First-principles data

compound, symmetry, functional, remark, "E_mix (ref. PbSn5Se6 and PbSn5S6, both C2/m) [meV per atom]"
monoclinic PbSn5Se5S, Cm, PBE0-1/3, doubtful: it includes the strain energy of another functional's geometry, 2.058